## BaMgSbF [P4/nmm, no. 129]
r2SCAN meta-GGA results
volumetric mass density: 4.81 g/cm^3
energy above the convex hull of competing phases: -29 meV/atom
energy of cohesion: 4.00 eV per atom

## Cu₂MnAlSe₄ [I4̄, No. 82], (112) surface plane
r2SCAN meta-GGA results
specific surface energy: 0.51 J/m^2